Relaxed structures from a DFT study of these cases, among others:
- the reaction NH2(surface) + HBr(g) → Br(surface) + NH3(g) on AlN(10-10), with one NH2 on each top Al and one H on each top N, after replacing 1.1 NH2 per nm² by Br
- the reaction NH2(surface) + 1/2 Br2(g) → Br(surface) + 1/2 N2(g) + H2(g) on AlN(10-10), with one NH2 on each top Al and one H on each top N, after replacing 1.1 NH2 per nm² by Br
- the reaction NH2(surface) + HBr(g) → Br(surface) + NH3(g) on AlN(10-10), with one NH2 on each top Al and one H on each top N, after replacing 2.2 NH2 per nm² by Br
- the reaction NH2(surface) + 1/2 Br2(g) → Br(surface) + 1/2 N2(g) + H2(g) on AlN(10-10), with one NH2 on each top Al and one H on each top N, after replacing 2.2 NH2 per nm² by Br
- the reaction NH2(surface) + HBr(g) → Br(surface) + NH3(g) on AlN(10-10), with one NH2 on each top Al and one H on each top N, after replacing 4.3 NH2 per nm² by Br
- the reaction NH2(surface) + 1/2 Br2(g) → Br(surface) + 1/2 N2(g) + H2(g) on AlN(10-10), with one NH2 on each top Al and one H on each top N, after replacing 4.3 NH2 per nm² by Br
- the removal of one surface atom as AlBr3(g) on AlN(10-10), with one NH2 on each top Al and one H on each top N, after replacing 4.3 NH2 per nm² by Br
- the reaction NH2(surface) + HBr(g) → Br(surface) + NH3(g) on AlN(10-10), with one NH2 on each top Al and one H on each top N, after replacing 6.5 NH2 per nm² by Br

They can include metastable forms and reference structures, such as a clean host or a free molecule. Learned potentials proposed many of the starting structures, and made any amorphous part.

The surface at one coverage (Al48BrH34N59), relaxed in r2SCAN+rVV10 with the first 72 atoms held:
142
Lattice="10.556 0 0 -4.6852 8.7729 0 0 0 34" pbc="T T F"
H 1.182 0.505 2
H 3.919 1.971 2
H 6.657 3.428 2
H -1.161 4.895 2
H 1.577 6.352 2
H 4.315 7.818 2
H 2.739 0.37 2.476
H 5.476 1.83 2.475
H 8.215 3.294 2.476
H 0.396 4.754 2.475
H 3.135 6.218 2.476
H 5.872 7.679 2.476
N 1.778 0.233 2.77
N 4.515 1.695 2.77
N 7.253 3.156 2.77
N -0.566 4.62 2.77
N 2.173 6.081 2.771
N 4.91 7.544 2.77
H 8.093 1.277 3.665
H 0.274 2.738 3.665
H 3.012 4.201 3.665
H 5.75 5.662 3.665
H -2.068 7.125 3.665
H 0.67 8.586 3.665
Al 1.391 0.721 4.49
Al 4.128 2.183 4.49
Al 6.866 3.645 4.49
Al -0.952 5.107 4.49
Al 1.786 6.569 4.49
Al 4.524 8.031 4.49
N 8.298 0.921 4.607
N 0.48 2.384 4.607
N 3.218 3.846 4.607
N 5.956 5.308 4.607
N -1.863 6.77 4.607
N 0.875 8.232 4.607
N 3.023 0.95 5.423
N 5.761 2.412 5.423
N -2.057 3.875 5.423
N 0.681 5.337 5.423
N 3.418 6.799 5.423
N -4.4 8.261 5.423
Al 6.633 0.752 5.457
Al 9.371 2.214 5.457
Al 1.553 3.676 5.457
Al 4.29 5.138 5.457
Al 7.028 6.6 5.457
Al -0.79 8.062 5.457
Al 0.003 0.001 7.213
N 6.924 0.212 7.232
Al 2.741 1.463 7.213
N -0.894 1.674 7.232
Al 5.479 2.925 7.213
N 1.843 3.136 7.232
Al -2.339 4.387 7.213
N 4.581 4.598 7.232
Al 0.398 5.849 7.213
N -3.237 6.06 7.232
Al 3.136 7.311 7.213
N -0.499 7.522 7.232
Al 5.278 0.001 8.131
N 1.648 0.213 8.116
Al 8.016 1.463 8.131
N 4.386 1.676 8.116
Al 0.198 2.925 8.131
N 7.124 3.138 8.116
Al 2.936 4.387 8.131
N -0.694 4.6 8.116
Al 5.673 5.849 8.131
N 2.043 6.062 8.116
Al -2.145 7.311 8.131
N 4.781 7.524 8.116
Al 1.368 0.733 9.906
N 8.295 0.944 9.924
Al 4.108 2.194 9.906
N 0.475 2.407 9.926
Al 6.845 3.656 9.905
N 3.215 3.869 9.922
Al -0.973 5.118 9.906
N 5.954 5.332 9.917
Al 1.765 6.581 9.905
N -1.867 6.793 9.918
Al 4.501 8.042 9.907
N 0.87 8.255 9.918
Al 6.646 0.73 10.823
N 3.011 0.945 10.804
Al 9.384 2.191 10.826
N 5.755 2.406 10.8
Al 1.573 3.658 10.823
N -2.064 3.865 10.806
Al 4.31 5.121 10.822
N 0.674 5.328 10.805
Al -3.512 6.582 10.82
N 3.409 6.792 10.803
Al -0.775 8.044 10.82
N -4.409 8.258 10.809
Al 10.542 0.012 12.589
N 6.924 0.212 12.607
Al 2.732 1.479 12.584
N -0.889 1.677 12.636
Al 5.461 2.945 12.578
N 1.849 3.142 12.625
Al 8.192 4.411 12.578
N 4.597 4.611 12.604
Al 0.388 5.879 12.578
N -3.23 6.07 12.605
Al 3.117 7.328 12.583
N -0.494 7.528 12.603
N 1.653 0.189 13.431
N 4.395 1.645 13.418
N 7.128 3.116 13.426
N -0.691 4.586 13.423
N 2.051 6.03 13.431
N 4.78 7.502 13.431
Al 0.204 2.938 13.495
Al 5.697 5.843 13.547
Al -2.121 7.292 13.541
Al 0.606 8.758 13.549
Al 8.013 1.439 13.557
Al 2.978 4.373 13.56
H 4.185 2.061 14.341
H 1.511 0.499 14.397
H 6.921 3.464 14.371
H -0.9 4.932 14.37
H 1.84 6.369 14.378
H 4.564 7.856 14.373
N 3.483 3.854 15.216
N 8.276 0.885 15.277
N 6.101 5.384 15.263
N -1.745 6.803 15.255
N 0.943 8.224 15.261
H 4.413 4.09 15.541
H 7.069 5.479 15.547
H -0.785 6.933 15.557
H 1.903 8.277 15.582
H 9.14 1.172 15.721
Br 0.557 2.541 15.787
H 7.544 1.104 15.941
H 2.87 3.692 15.998
H 5.522 5.661 16.044
H -2.348 7.049 16.028
H 0.351 8.525 16.024

The surface at one coverage (Al48Br2H32N58), relaxed in r2SCAN+rVV10 with the first 72 atoms held:
140
Lattice="10.556 0 0 -4.6852 8.7729 0 0 0 34" pbc="T T F"
H 1.182 0.505 2
H 3.919 1.971 2
H 6.657 3.428 2
H -1.161 4.895 2
H 1.577 6.352 2
H 4.315 7.818 2
H 2.739 0.37 2.476
H 5.476 1.83 2.475
H 8.215 3.294 2.476
H 0.396 4.754 2.475
H 3.135 6.218 2.476
H 5.872 7.679 2.476
N 1.778 0.233 2.77
N 4.515 1.695 2.77
N 7.253 3.156 2.77
N -0.566 4.62 2.77
N 2.173 6.081 2.771
N 4.91 7.544 2.77
H 8.093 1.277 3.665
H 0.274 2.738 3.665
H 3.012 4.201 3.665
H 5.75 5.662 3.665
H -2.068 7.125 3.665
H 0.67 8.586 3.665
Al 1.391 0.721 4.49
Al 4.128 2.183 4.49
Al 6.866 3.645 4.49
Al -0.952 5.107 4.49
Al 1.786 6.569 4.49
Al 4.524 8.031 4.49
N 8.298 0.921 4.607
N 0.48 2.384 4.607
N 3.218 3.846 4.607
N 5.956 5.308 4.607
N -1.863 6.77 4.607
N 0.875 8.232 4.607
N 3.023 0.95 5.423
N 5.761 2.412 5.423
N -2.057 3.875 5.423
N 0.681 5.337 5.423
N 3.418 6.799 5.423
N -4.4 8.261 5.423
Al 6.633 0.752 5.457
Al 9.371 2.214 5.457
Al 1.553 3.676 5.457
Al 4.29 5.138 5.457
Al 7.028 6.6 5.457
Al -0.79 8.062 5.457
Al 0.003 0.001 7.213
N 6.924 0.212 7.232
Al 2.741 1.463 7.213
N -0.894 1.674 7.232
Al 5.479 2.925 7.213
N 1.843 3.136 7.232
Al -2.339 4.387 7.213
N 4.581 4.598 7.232
Al 0.398 5.849 7.213
N -3.237 6.06 7.232
Al 3.136 7.311 7.213
N -0.499 7.522 7.232
Al 5.278 0.001 8.131
N 1.648 0.213 8.116
Al 8.016 1.463 8.131
N 4.386 1.676 8.116
Al 0.198 2.925 8.131
N 7.124 3.138 8.116
Al 2.936 4.387 8.131
N -0.694 4.6 8.116
Al 5.673 5.849 8.131
N 2.043 6.062 8.116
Al -2.145 7.311 8.131
N 4.781 7.524 8.116
Al 1.37 0.73 9.908
N 8.291 0.944 9.924
Al 4.107 2.195 9.905
N 0.477 2.405 9.925
Al 6.847 3.654 9.907
N 3.215 3.871 9.922
Al -0.973 5.119 9.903
N 5.953 5.329 9.919
Al 1.765 6.579 9.908
N -1.866 6.793 9.914
Al 4.502 8.044 9.905
N 0.872 8.254 9.921
Al 6.645 0.729 10.825
N 3.017 0.948 10.804
Al -1.168 2.192 10.825
N 5.751 2.403 10.807
Al 1.569 3.655 10.823
N -2.06 3.865 10.799
Al 4.31 5.121 10.819
N 0.673 5.326 10.803
Al -3.511 6.583 10.818
N 3.412 6.794 10.809
Al -0.778 8.043 10.818
N 6.144 8.255 10.803
Al -0.005 0.009 12.588
N 6.928 0.213 12.63
Al 2.725 1.472 12.588
N 9.661 1.668 12.624
Al 5.462 2.944 12.584
N 1.858 3.144 12.621
Al -2.349 4.415 12.575
N 4.584 4.604 12.616
Al 0.372 5.87 12.577
N -3.225 6.069 12.594
Al 3.128 7.332 12.587
N -0.501 7.523 12.596
N 1.657 0.18 13.416
N 4.394 1.65 13.435
N 7.134 3.117 13.405
N -0.681 4.567 13.429
N 2.043 6.049 13.414
N 4.793 7.487 13.439
Al 8.014 1.474 13.501
Al 2.941 4.405 13.492
Al -2.13 7.298 13.546
Al 0.221 2.896 13.566
Al 5.718 5.82 13.556
Al 0.594 8.735 13.552
H 1.444 0.608 14.338
H 6.919 3.529 14.333
H 4.244 1.953 14.402
H -0.898 4.897 14.378
H 1.821 6.391 14.361
H 4.647 7.789 14.407
N 0.628 2.27 15.213
N 6.216 5.276 15.2
N -1.79 6.788 15.26
N 0.844 8.145 15.256
H 7.146 5.515 15.524
H -0.828 6.772 15.573
H 1.7 8.413 15.723
Br 8.267 1.042 15.796
H -0.097 1.97 15.847
H 1.348 2.726 15.755
Br 3.278 4.095 15.787
H 0.102 8.316 15.921
H 5.609 5.084 15.978
H -2.362 7.106 16.031

The surface at one coverage (Al48Br4H28N56), relaxed in r2SCAN+rVV10 with the first 72 atoms held:
136
Lattice="10.556 0 0 -4.6852 8.7729 0 0 0 34" pbc="T T F"
H 1.182 0.505 2
H 3.919 1.971 2
H 6.657 3.428 2
H -1.161 4.895 2
H 1.577 6.352 2
H 4.315 7.818 2
H 2.739 0.37 2.476
H 5.476 1.83 2.475
H 8.215 3.294 2.476
H 0.396 4.754 2.475
H 3.135 6.218 2.476
H 5.872 7.679 2.476
N 1.778 0.233 2.77
N 4.515 1.695 2.77
N 7.253 3.156 2.77
N -0.566 4.62 2.77
N 2.173 6.081 2.771
N 4.91 7.544 2.77
H 8.093 1.277 3.665
H 0.274 2.738 3.665
H 3.012 4.201 3.665
H 5.75 5.662 3.665
H -2.068 7.125 3.665
H 0.67 8.586 3.665
Al 1.391 0.721 4.49
Al 4.128 2.183 4.49
Al 6.866 3.645 4.49
Al -0.952 5.107 4.49
Al 1.786 6.569 4.49
Al 4.524 8.031 4.49
N 8.298 0.921 4.607
N 0.48 2.384 4.607
N 3.218 3.846 4.607
N 5.956 5.308 4.607
N -1.863 6.77 4.607
N 0.875 8.232 4.607
N 3.023 0.95 5.423
N 5.761 2.412 5.423
N -2.057 3.875 5.423
N 0.681 5.337 5.423
N 3.418 6.799 5.423
N -4.4 8.261 5.423
Al 6.633 0.752 5.457
Al 9.371 2.214 5.457
Al 1.553 3.676 5.457
Al 4.29 5.138 5.457
Al 7.028 6.6 5.457
Al -0.79 8.062 5.457
Al 0.003 0.001 7.213
N 6.924 0.212 7.232
Al 2.741 1.463 7.213
N -0.894 1.674 7.232
Al 5.479 2.925 7.213
N 1.843 3.136 7.232
Al -2.339 4.387 7.213
N 4.581 4.598 7.232
Al 0.398 5.849 7.213
N -3.237 6.06 7.232
Al 3.136 7.311 7.213
N -0.499 7.522 7.232
Al 5.278 0.001 8.131
N 1.648 0.213 8.116
Al 8.016 1.463 8.131
N 4.386 1.676 8.116
Al 0.198 2.925 8.131
N 7.124 3.138 8.116
Al 2.936 4.387 8.131
N -0.694 4.6 8.116
Al 5.673 5.849 8.131
N 2.043 6.062 8.116
Al -2.145 7.311 8.131
N 4.781 7.524 8.116
Al 1.374 0.725 9.913
N 8.289 0.941 9.922
Al 4.105 2.193 9.906
N 0.477 2.402 9.923
Al 6.848 3.658 9.906
N 3.218 3.87 9.922
Al -0.968 5.111 9.913
N 5.947 5.328 9.922
Al 1.763 6.579 9.906
N -1.865 6.789 9.923
Al 4.506 8.044 9.907
N 0.875 8.257 9.922
Al 6.646 0.735 10.811
N 3.027 0.948 10.796
Al -1.171 2.195 10.816
N 5.753 2.408 10.81
Al 1.567 3.657 10.816
N 8.483 3.861 10.797
Al 4.303 5.122 10.811
N 0.685 5.334 10.796
Al -3.514 6.582 10.816
N 3.411 6.794 10.81
Al -0.776 8.044 10.816
N 6.14 8.248 10.797
Al 0.058 0.023 12.607
N 6.922 0.218 12.632
Al 2.689 1.428 12.606
N 9.66 1.658 12.61
Al 5.464 2.949 12.578
N 1.86 3.13 12.609
Al -2.284 4.409 12.607
N 4.58 4.604 12.632
Al 0.347 5.814 12.606
N 7.317 6.045 12.61
Al 3.122 7.335 12.578
N -0.483 7.517 12.609
N 1.666 0.178 13.432
N 4.395 1.663 13.42
N 7.127 3.123 13.42
N -0.676 4.564 13.432
N 2.052 6.05 13.42
N 4.785 7.509 13.42
Al 8.028 1.474 13.483
Al 0.174 2.971 13.464
Al 2.92 4.384 13.483
Al 5.685 5.861 13.483
Al -2.168 7.358 13.464
Al 0.578 8.77 13.483
H 4.23 1.942 14.391
H 6.987 3.414 14.392
H 1.888 6.328 14.392
H 4.644 7.8 14.392
H 1.069 1.316 14.947
H -1.274 5.699 14.942
N 0.584 2.2 15.192
N -1.757 6.583 15.191
H -0.244 1.962 15.737
H -2.584 6.346 15.738
Br 8.298 1.087 15.787
H 1.219 2.765 15.754
Br 3.088 3.94 15.786
Br 5.955 5.476 15.788
H -1.12 7.146 15.752
Br 0.744 8.328 15.786

The surface at one coverage (Al48Br6H24N54), relaxed in r2SCAN+rVV10 with the first 72 atoms held:
132
Lattice="10.556 0 0 -4.6852 8.7729 0 0 0 34" pbc="T T F"
H 1.182 0.505 2
H 3.919 1.971 2
H 6.657 3.428 2
H -1.161 4.895 2
H 1.577 6.352 2
H 4.315 7.818 2
H 2.739 0.37 2.476
H 5.476 1.83 2.475
H 8.215 3.294 2.476
H 0.396 4.754 2.475
H 3.135 6.218 2.476
H 5.872 7.679 2.476
N 1.778 0.233 2.77
N 4.515 1.695 2.77
N 7.253 3.156 2.77
N -0.566 4.62 2.77
N 2.173 6.081 2.771
N 4.91 7.544 2.77
H 8.093 1.277 3.665
H 0.274 2.738 3.665
H 3.012 4.201 3.665
H 5.75 5.662 3.665
H -2.068 7.125 3.665
H 0.67 8.586 3.665
Al 1.391 0.721 4.49
Al 4.128 2.183 4.49
Al 6.866 3.645 4.49
Al -0.952 5.107 4.49
Al 1.786 6.569 4.49
Al 4.524 8.031 4.49
N 8.298 0.921 4.607
N 0.48 2.384 4.607
N 3.218 3.846 4.607
N 5.956 5.308 4.607
N -1.863 6.77 4.607
N 0.875 8.232 4.607
N 3.023 0.95 5.423
N 5.761 2.412 5.423
N -2.057 3.875 5.423
N 0.681 5.337 5.423
N 3.418 6.799 5.423
N -4.4 8.261 5.423
Al 6.633 0.752 5.457
Al 9.371 2.214 5.457
Al 1.553 3.676 5.457
Al 4.29 5.138 5.457
Al 7.028 6.6 5.457
Al -0.79 8.062 5.457
Al 0.003 0.001 7.213
N 6.924 0.212 7.232
Al 2.741 1.463 7.213
N -0.894 1.674 7.232
Al 5.479 2.925 7.213
N 1.843 3.136 7.232
Al -2.339 4.387 7.213
N 4.581 4.598 7.232
Al 0.398 5.849 7.213
N -3.237 6.06 7.232
Al 3.136 7.311 7.213
N -0.499 7.522 7.232
Al 5.278 0.001 8.131
N 1.648 0.213 8.116
Al 8.016 1.463 8.131
N 4.386 1.676 8.116
Al 0.198 2.925 8.131
N 7.124 3.138 8.116
Al 2.936 4.387 8.131
N -0.694 4.6 8.116
Al 5.673 5.849 8.131
N 2.043 6.062 8.116
Al -2.145 7.311 8.131
N 4.781 7.524 8.116
Al 1.373 0.728 9.912
N 8.291 0.948 9.923
Al 4.106 2.198 9.898
N 0.478 2.401 9.924
Al 6.848 3.652 9.912
N 3.211 3.873 9.923
Al -0.974 5.122 9.898
N 5.953 5.326 9.923
Al 1.768 6.576 9.912
N -1.87 6.797 9.923
Al 4.501 8.046 9.898
N 0.873 8.25 9.924
Al 6.645 0.731 10.823
N 3.028 0.95 10.799
Al -1.168 2.196 10.823
N 5.743 2.4 10.799
Al 1.565 3.656 10.824
N -2.053 3.874 10.799
Al 4.307 5.12 10.824
N 0.662 5.324 10.799
Al 7.04 6.58 10.824
N 3.423 6.798 10.799
Al -0.774 8.044 10.823
N 6.138 8.248 10.799
Al 10.533 0.011 12.578
N 6.933 0.214 12.621
Al 2.744 1.489 12.578
N 9.658 1.669 12.621
Al 5.452 2.935 12.578
N 1.852 3.139 12.621
Al -2.336 4.413 12.578
N 4.577 4.594 12.621
Al 0.371 5.86 12.578
N -3.229 6.062 12.621
Al 3.14 7.338 12.578
N -0.503 7.518 12.621
N 1.655 0.199 13.32
N 7.131 3.122 13.321
N 2.05 6.048 13.32
Al 8.005 1.485 13.517
N 4.407 1.634 13.473
Al 2.924 4.411 13.518
N -0.673 4.558 13.473
Al -2.156 7.334 13.517
N 4.802 7.482 13.474
Al 0.225 2.876 13.566
Al 5.7 5.8 13.567
Al 0.62 8.724 13.565
H 1.503 0.483 14.298
H 6.979 3.407 14.299
H 1.898 6.333 14.298
H 4.238 1.95 14.436
H -0.843 4.875 14.436
H 4.632 7.8 14.436
Br 0.658 2.07 15.683
Br 6.131 4.989 15.683
Br 1.047 7.92 15.682
Br 8.05 1.404 15.793
Br 2.963 4.34 15.795
Br -2.118 7.255 15.794
